DFT results

formula	symmetry	system	method	remark	result	measured
In2TaNb3Ge4Sb2	I4mm	-	SevenNet-l3i5 (machine-learned potential)	-	polycrystalline shear modulus in the Voigt-Reuss-Hill approximation 39.48 GPa; VRH Young's modulus 107.1 GPa; single-crystal elastic constant C11 250.7 GPa; single-crystal elastic constant C12 82.58 GPa; single-crystal elastic constant C13 85.14 GPa; single-crystal elastic constant C33 148.9 GPa	-
HgZnS2	P3m1	-	Stillinger-Weber (force field)	-	polycrystalline shear modulus in the Voigt-Reuss-Hill approximation 28.10 GPa; VRH Young's modulus 76.08 GPa; single-crystal elastic constant C11 130.3 GPa; single-crystal elastic constant C12 67.36 GPa; single-crystal elastic constant C13 63.92 GPa; single-crystal elastic constant C33 130.1 GPa	-
c-Si	-	-	Stillinger-Weber (force field)	-	polycrystalline shear modulus in the Voigt-Reuss-Hill approximation 47.91 GPa; VRH Young's modulus 124.2 GPa; ΔE relative to the 2H diamond structure 0.000 meV atom⁻¹; ν_H 0.296; Vickers hardness predicted by an empirical model 7.234 GPa; polycrystalline longitudinal sound velocity 8.425 km s⁻¹	shear modulus 66.2 GPa, Young's modulus 165 GPa (bulk), Poisson's ratio 0.28 (diamond cubic, 300 K, (100) orientation), Knoop hardness 1150 kgf/mm² (diamond, 300 K), longitudinal speed of sound 8.95 km/s (298 K, isotropic average from elastic moduli)
GeSi2O6	C2	on the lattice of SnSi2O6	PET-OMAD-S (machine-learned potential)	-	polycrystalline shear modulus in the Voigt-Reuss-Hill approximation 36.64 GPa; VRH Young's modulus 74.57 GPa	-
Cd3HgSTe3	Pmm2	-	GGA-PBEsol	-	polycrystalline shear modulus in the Voigt-Reuss-Hill approximation 14.18 GPa; VRH Young's modulus 38.46 GPa	-
gamma-TiAl	P4/mmm	-	PET-OMat-S (machine-learned potential)	-	polycrystalline shear modulus in the Voigt-Reuss-Hill approximation 62.19 GPa; VRH Young's modulus 157.0 GPa; single-crystal elastic constant C11 181.2 GPa; single-crystal elastic constant C12 62.27 GPa; single-crystal elastic constant C13 90.26 GPa; single-crystal elastic constant C33 144.7 GPa	TiAl (γ, P4/mmm): shear modulus 75.7 GPa (298 K), Young's modulus 175 GPa
Fe3Ni2	C2/m	-	SevenNet-0 (machine-learned potential)	-	polycrystalline shear modulus in the Voigt-Reuss-Hill approximation 50.03 GPa; VRH Young's modulus 133.4 GPa; ν_H 0.334; polycrystalline longitudinal sound velocity 4.902 km s⁻¹; transverse acoustic velocity v_T in polycrystalline form 2.449 km s⁻¹; elastic-constant Debye temperature T_D 364.1 K	Fe0.60Ni0.40 (alloy, Fm-3m): shear modulus 72 GPa (paramagnetic-state modulus)
antifluorite K2Te	-	-	r2SCAN+D4	-	polycrystalline shear modulus in the Voigt-Reuss-Hill approximation 7.04 GPa; VRH Young's modulus 18.25 GPa; single-crystal elastic constant C11 24.54 GPa; single-crystal elastic constant C12 10.14 GPa; single-crystal elastic constant C44 6.93 GPa	-
KTaO3	Pm-3m	-	PET-MAD-S 1.6 (machine-learned potential)	-	polycrystalline shear modulus in the Voigt-Reuss-Hill approximation 117.5 GPa; VRH Young's modulus 290.1 GPa; ν_H 0.234; polycrystalline longitudinal sound velocity 6.960 km s⁻¹; transverse acoustic velocity v_T in polycrystalline form 4.102 km s⁻¹; elastic-constant Debye temperature T_D 579.4 K	shear modulus 124 GPa, Young's modulus 316 GPa, Poisson's ratio 0.27, Debye temperature 311 K (single crystal)
Ni6ZnAlC2	P4/mmm	-	MACE-MPA-0 (machine-learned potential)	-	polycrystalline shear modulus in the Voigt-Reuss-Hill approximation 67.36 GPa; VRH Young's modulus 179.9 GPa; single-crystal elastic constant C11 329.8 GPa; single-crystal elastic constant C12 110.3 GPa; single-crystal elastic constant C13 110.5 GPa; single-crystal elastic constant C33 317.1 GPa	-
Cr3CuZn4	Im-3m	-	PET-OMat-S (machine-learned potential)	-	polycrystalline shear modulus in the Voigt-Reuss-Hill approximation 46.23 GPa; VRH Young's modulus 119.0 GPa; highest Γ-point phonon frequency of the simulation cell 267.2 cm-1	-
Hg5S3Se2	I-4m2	on the lattice of Cd5S3Se2	PET-OMat-S (machine-learned potential)	-	polycrystalline shear modulus in the Voigt-Reuss-Hill approximation 15.33 GPa; VRH Young's modulus 41.97 GPa; single-crystal elastic constant C11 79.82 GPa; single-crystal elastic constant C12 31.83 GPa; single-crystal elastic constant C13 48.09 GPa; single-crystal elastic constant C33 62.94 GPa	-
Cd4Hg4S7Se	Pm	-	SevenNet-0 (machine-learned potential)	-	polycrystalline shear modulus in the Voigt-Reuss-Hill approximation 12.92 GPa; VRH Young's modulus 35.61 GPa; ν_H 0.378; polycrystalline longitudinal sound velocity 3.331 km s⁻¹; transverse acoustic velocity v_T in polycrystalline form 1.474 km s⁻¹; elastic-constant Debye temperature T_D 164.8 K	-
ordered Ba0.5Ca0.5O	P-6m2	-	MACE-MPA-0 (machine-learned potential)	-	polycrystalline shear modulus in the Voigt-Reuss-Hill approximation 15.94 GPa; VRH Young's modulus 44.86 GPa; single-crystal elastic constant C11 118.2 GPa; single-crystal elastic constant C12 70.81 GPa; single-crystal elastic constant C13 34.72 GPa; single-crystal elastic constant C33 213.4 GPa	-
Ga2Al2BP5	R3m	-	GFN1-xTB (tight binding)	-	polycrystalline shear modulus in the Voigt-Reuss-Hill approximation 38.70 GPa; VRH Young's modulus 100.1 GPa; single-crystal elastic constant C11 130.7 GPa; single-crystal elastic constant C12 61.59 GPa; single-crystal elastic constant C13 44.34 GPa; single-crystal elastic constant C33 165.1 GPa	-
Rb2Cs2PCl	R-3m	-	GGA-PBE	-	polycrystalline shear modulus in the Voigt-Reuss-Hill approximation 4.32 GPa; VRH Young's modulus 10.99 GPa; single-crystal elastic constant C11 16.99 GPa; single-crystal elastic constant C12 6.80 GPa; single-crystal elastic constant C13 5.07 GPa; single-crystal elastic constant C33 9.18 GPa	-
Y6AlGaC2	Fm-3m	-	r2SCAN+rVV10	-	polycrystalline shear modulus in the Voigt-Reuss-Hill approximation 71.39 GPa; VRH Young's modulus 167.4 GPa; single-crystal elastic constant C11 191.6 GPa; single-crystal elastic constant C12 32.02 GPa; single-crystal elastic constant C44 66.30 GPa; ν_H 0.172	-
FeCoPtNi	Pmmm	-	MACE-MPA-0 (machine-learned potential)	-	polycrystalline shear modulus in the Voigt-Reuss-Hill approximation 101.9 GPa; VRH Young's modulus 262.6 GPa	-
YScInN3	Cm	-	PET-OMat-S (machine-learned potential)	-	polycrystalline shear modulus in the Voigt-Reuss-Hill approximation 98.77 GPa; VRH Young's modulus 246.5 GPa	-
CaZn3O4	Pm	-	MACE-MPA-0 (machine-learned potential)	-	polycrystalline shear modulus in the Voigt-Reuss-Hill approximation 27.72 GPa; VRH Young's modulus 76.53 GPa	-
Ta2Nb3C5	R-3m	-	PET-OMAD-S (machine-learned potential)	-	polycrystalline shear modulus in the Voigt-Reuss-Hill approximation 142.0 GPa; VRH Young's modulus 365.3 GPa; single-crystal elastic constant C11 466.8 GPa; single-crystal elastic constant C12 174.9 GPa; single-crystal elastic constant C13 215.1 GPa; single-crystal elastic constant C33 419.8 GPa	-
ordered ZnS0.5Se0.5	P-4m2	-	SevenNet-0 (machine-learned potential)	-	polycrystalline shear modulus in the Voigt-Reuss-Hill approximation 25.62 GPa; VRH Young's modulus 67.82 GPa; single-crystal elastic constant C11 105.1 GPa; single-crystal elastic constant C12 34.16 GPa; single-crystal elastic constant C13 53.59 GPa; single-crystal elastic constant C33 84.62 GPa	-
CrFeHgZn	P4mm	-	SevenNet-0 (machine-learned potential)	not the ground state	polycrystalline shear modulus in the Voigt-Reuss-Hill approximation 31.60 GPa; VRH Young's modulus 87.05 GPa; single-crystal elastic constant C11 145.2 GPa; single-crystal elastic constant C12 121.5 GPa; single-crystal elastic constant C13 102.5 GPa; single-crystal elastic constant C33 131.0 GPa	-
Ga2Al3SbAs4	I-4m2	-	PET-OMat-S (machine-learned potential)	-	polycrystalline shear modulus in the Voigt-Reuss-Hill approximation 35.98 GPa; VRH Young's modulus 89.90 GPa; single-crystal elastic constant C11 113.7 GPa; single-crystal elastic constant C12 22.45 GPa; single-crystal elastic constant C13 43.13 GPa; single-crystal elastic constant C33 92.74 GPa	-